We ran MACE-MPA-0 (machine-learned potential) on CoRhAl2 [Imm2] and found that its E_form is -0.8 eV atom⁻¹.

When Cd2STe [P3m1] is calculated with PBE+D3, the G_VRH is 10.82 GPa, the isotropic Young's modulus in the Voigt–Reuss–Hill (VRH) scheme is 30.08 GPa, the elastic modulus C11 is 62.64 GPa, the elastic modulus C12 is 39.27 GPa, the elastic modulus C13 is 32.77 GPa and the elastic modulus C33 is 75.54 GPa.

When ordered W0.5Mo0.5SSe [P-6m2, No. 187] (under 2 GPa pressure) is calculated with GFN1-xTB (tight binding), the volume per atom is 18 Å^3/atom.

We ran Stillinger-Weber (force field) on Cd4Hg3SeTe6 [R3m, No. 160] and found that its elastic modulus C44 is 16.51 GPa.